[HSE06] beta-silicon nitride, carbon at the silicon position neighboring a nitrogen-site vacancy (C_Si–V_N), charge -2, spin 1/2, on the N site with 3 Si at a mean 1.74 Å, about C1 symmetry, nucleus: N with 2 Si at 1.62 Å, 2.71 Å from the atom with the most spin: ¹⁴N Fermi contact hyperfine constant = 8.66 MHz, ¹⁴N anisotropic hyperfine constant b (A∥ = a + 2b) = 0.96 MHz, e²Qq/h (¹⁴N) = 0.95 MHz, EFG asymmetry (Vxx − Vyy)/Vzz = 0.12, Voronoi spin population of the atom = 0.023 electrons, site-projected net spin of s character (PAW sphere) = 0.003 electrons